First-principles data

Pt2Mo-type MoNi₂ (Immm, orthorhombic)
functional: r²SCAN
average imaginary part of the interband relative permittivity (800–2500 nm): 44

Mo2P (P21/m)
functional: r²SCAN
average imaginary part of the interband relative permittivity (800–2500 nm): 31

ScAg₂Sb (P4/mmm, tetragonal)
functional: r²SCAN
average imaginary part of the interband relative permittivity (800–2500 nm): 22

ScTi2Co2 (P4/mbm)
functional: r²SCAN
average imaginary part of the interband relative permittivity (800–2500 nm): 39

Sc₃MgPd₁₂ (P4/mmm, tetragonal)
functional: r²SCAN
average imaginary part of the interband relative permittivity (800–2500 nm): 17

Ca₂Ag₃AlSn₄ (P4̄m2, tetragonal)
functional: r²SCAN
average imaginary part of the interband relative permittivity (800–2500 nm): 16

Au₆InSn (P4/mmm, tetragonal)
functional: r²SCAN
average imaginary part of the interband relative permittivity (800–2500 nm): 47

MgRh2Ge (P4/mmm)
functional: r²SCAN
average imaginary part of the interband relative permittivity (800–2500 nm): 26

DyNiGe (Pnma, orthorhombic)
functional: r²SCAN
average imaginary part of the interband relative permittivity (800–2500 nm): 19

TaMnGaC (P6₃mc, hexagonal)
functional: r²SCAN
average imaginary part of the interband relative permittivity (800–2500 nm): 35

Hf₄GaP (P4/mcc, tetragonal)
functional: r²SCAN
average imaginary part of the interband relative permittivity (800–2500 nm): 31

Ba2PtSn3 (Fmmm)
functional: r²SCAN
average imaginary part of the interband relative permittivity (800–2500 nm): 20

YSc₂Pd₉ (P4/mmm, tetragonal)
functional: r²SCAN
average imaginary part of the interband relative permittivity (800–2500 nm): 8.0

MoPt2 (Immm)
functional: r²SCAN
average imaginary part of the interband relative permittivity (800–2500 nm): 41

gadolinium hexaboride (Pm3̄m, cubic)
functional: r²SCAN
average imaginary part of the interband relative permittivity (800–2500 nm): 15

Nb₃CSb (Cmcm, orthorhombic)
functional: r²SCAN
average imaginary part of the interband relative permittivity (800–2500 nm): 43

ZrNbAl (I4/mmm)
functional: r²SCAN
average imaginary part of the interband relative permittivity (800–2500 nm): 34

NdRhSn (P6̄2m, hexagonal)
functional: r²SCAN
average imaginary part of the interband relative permittivity (800–2500 nm): 25

Pd7AgSb2 (I4/mmm)
functional: r²SCAN
average imaginary part of the interband relative permittivity (800–2500 nm): 32

Sr2Zn4Sn3Ge (P-4m2)
functional: r²SCAN
average imaginary part of the interband relative permittivity (800–2500 nm): 15

Eu₂Os₃B₅ (C2, monoclinic)
functional: r²SCAN
average imaginary part of the interband relative permittivity (800–2500 nm): 21

Ba₃Ni₇Al₂ (R3̄m, rhombohedral)
functional: r²SCAN
average imaginary part of the interband relative permittivity (800–2500 nm): 36

AgSbTe (C2/m, monoclinic)
functional: r2SCAN+rVV10
average imaginary part of the interband relative permittivity (800–2500 nm): 14

Sr₂Zn₄GaSi₃ (P4̄m2, tetragonal)
functional: r²SCAN
average imaginary part of the interband relative permittivity (800–2500 nm): 16